AgCuAl2 (space group P-6m2)
functional: EAM (force field)
remark: doubtful: it relaxed to a cell whose proportions differ from the given one's by over 8%; without LO-TO splitting
ω_max(Γ): 275 1/cm

KLiTa2O6 (space group R32), at 8 gigapascals
functional: HSE06@PBE
calculated minimum direct band gap: 4.590 eV